Calculated properties

compound, symmetry, case, theory, "near-Fermi-level density of states (DOS, window half-width ≈ 0.4 eV) [states/eV per atom]"
Sr5Al6, "P-6m2, No. 187", "neutral missing Sr atom (16-fold site), 33-atom simulation cell", r2SCAN-L, 0.646
Zr3PdCu2Al3, "P31m, No. 157", -, LDA, 0.579